DFT results

the gas-phase oxidative addition CuCp + HCl → CuHCpCl was studied in ωB97X-D3(BJ) (remark: a species has a lower, rearranged form; the path may end in a higher isomer of the product; a species is a high-lying triplet, not what would really form), where its Hirshfeld charge on the Cu in the product equals 0.42 e.